Simulation summary

r²SCAN+rVV10 predicts that NiCp2 adsorbed on bare monoclinic HfO2(-111) (associative (non-dissociative) adsorption at 0.76 nm⁻²) has a shortest adsorbate–surface C–Hf distance of 2.93 Å and a maximum change in Ni–C bond length upon adsorption of -0.023 Å.